| Compound | Space group | Functional | E_form [eV atom⁻¹] |
|---|---|---|---|
| LiGdUF8 | I-4 | r²SCAN+U | -4.0 |
| Sc4SbTe4 | C2/m | r²SCAN | -1.4 |
| TaNiAs | Pnma | LDA | -0.5 |
| Ga₁₁Se₁₆ | #115 | r²SCAN | -0.5 |
| magnesium zirconate (MgZrO₃) | #161 | PBE0 | -3.3 |
| SnVO₄ | #113 | r²SCAN+U | -2.2 |
| MgNi₃P₂ | #12 | r²SCAN | -0.6 |
| 2H-copper(I) aluminate | - | r²SCAN | -2.3 |